{"compound": "Rh2MoO6", "space_group": "P42/mnm", "method": "r2SCAN", "net magnetization [μB per atom]": 0.0}
{"compound": "orthorhombic RbPF6", "space_group": "Pnnm", "method": "PBE", "net magnetization [μB per atom]": 0.0}